First-principles data

LAK gives ThCr2Si2-type SrPd2Sb2 in I4/mmm (r2SCAN structure) a product of bulk resistivity and electron mean free path for current along a, with constant mean free path of 18.2 ×10⁻¹⁶ Ω m², a product of bulk resistivity and electron mean free path for current along c, with constant mean free path of 11.8 ×10⁻¹⁶ Ω m² and a constant-mean-free-path ρλ (harmonic mean over the three principal axes) of 15.5 ×10⁻¹⁶ Ω m². LAK gives rock-salt YTe in Fm-3m (r2SCAN structure) (remark: without dispersion, so weakly bound layers or chains may lie too far apart; the lattice has imaginary phonons at 295 K in one or more functionals) a ρλ at constant λ of 12.1 ×10⁻¹⁶ Ω m². hybrid DFT (HSE06) gives MnP-type PdSi in Pnma (remark: not checked against measurements) a product of bulk resistivity and electron mean free path for current along a, with constant mean free path of 10.9 ×10⁻¹⁶ Ω m², a product of bulk resistivity and electron mean free path for current along b, with constant mean free path of 14.9 ×10⁻¹⁶ Ω m², a product of bulk resistivity and electron mean free path for current along c, with constant mean free path of 16.6 ×10⁻¹⁶ Ω m² and a ρλ averaged over directions at constant λ of 13.7 ×10⁻¹⁶ Ω m². hybrid DFT (HSE06) predicts that CsCl-type LuMg (r2SCAN-relaxed structure) has a ρλ at constant λ of 11.5 ×10⁻¹⁶ Ω m². r2SCAN+SOC predicts that Ta₅Ga₃ in I4/mcm (r2SCAN-relaxed structure) has a product of bulk resistivity and electron mean free path for current along a, with constant mean free path of 37.8 ×10⁻¹⁶ Ω m², a product of bulk resistivity and electron mean free path for current along c, with constant mean free path of 14.6 ×10⁻¹⁶ Ω m² and a constant-mean-free-path ρλ (harmonic mean over the three principal axes) of 24.7 ×10⁻¹⁶ Ω m². DFT (r2SCAN) predicts that OsO2 in Pa-3 (r2SCAN structure) has a ρλ at constant λ of 14.8 ×10⁻¹⁶ Ω m². r2SCAN+SOC gives BaAu₂ in P6/mmm (r2SCAN-relaxed structure) a product of bulk resistivity and electron mean free path for current along a, with constant mean free path of 20.1 ×10⁻¹⁶ Ω m², a product of bulk resistivity and electron mean free path for current along c, with constant mean free path of 37.3 ×10⁻¹⁶ Ω m² and a constant-mean-free-path ρλ (harmonic mean over the three principal axes) of 23.8 ×10⁻¹⁶ Ω m². hybrid DFT (HSE06) gives LiYCu2P2 in P-3m1 (r2SCAN structure) (remark: its Fermi surface is small, so slight doping could change this greatly) a product of bulk resistivity and electron mean free path for current along a, with constant mean free path of 157 ×10⁻¹⁶ Ω m², a product of bulk resistivity and electron mean free path for current along c, with constant mean free path of 148 ×10⁻¹⁶ Ω m² and a constant-mean-free-path ρλ (harmonic mean over the three principal axes) of 154 ×10⁻¹⁶ Ω m². DFT-PBEsol gives Y2Rh3Ge in R-3m (remark: not checked against measurements) a product of bulk resistivity and electron mean free path for current along a, with constant mean free path of 19.8 ×10⁻¹⁶ Ω m², a product of bulk resistivity and electron mean free path for current along c, with constant mean free path of 7.67 ×10⁻¹⁶ Ω m² and a ρλ averaged over directions at constant λ of 13.0 ×10⁻¹⁶ Ω m². DFT-PBEsol gives LaPd₂Ga₂ in P4/nmm (r2SCAN-relaxed structure) (remark: a lower, magnetic state may exist) a product of bulk resistivity and electron mean free path for current along a, with constant mean free path of 9.90 ×10⁻¹⁶ Ω m², a product of bulk resistivity and electron mean free path for current along c, with constant mean free path of 31.4 ×10⁻¹⁶ Ω m² and a constant-mean-free-path ρλ (harmonic mean over the three principal axes) of 12.8 ×10⁻¹⁶ Ω m². DFT-PBEsol predicts that Zr₅AgIn₃ in P6₃/mcm (r2SCAN-relaxed structure) has a product of bulk resistivity and electron mean free path for current along a, with constant mean free path of 30.7 ×10⁻¹⁶ Ω m², a product of bulk resistivity and electron mean free path for current along c, with constant mean free path of 9.65 ×10⁻¹⁶ Ω m² and a constant-mean-free-path ρλ (harmonic mean over the three principal axes) of 17.8 ×10⁻¹⁶ Ω m². r2SCAN+SOC predicts that LiRh₂Si₂ in P4/mbm (r2SCAN-relaxed structure) has a product of bulk resistivity and electron mean free path for current along a, with constant mean free path of 20.5 ×10⁻¹⁶ Ω m², a product of bulk resistivity and electron mean free path for current along c, with constant mean free path of 17.2 ×10⁻¹⁶ Ω m² and a constant-mean-free-path ρλ (harmonic mean over the three principal axes) of 19.3 ×10⁻¹⁶ Ω m².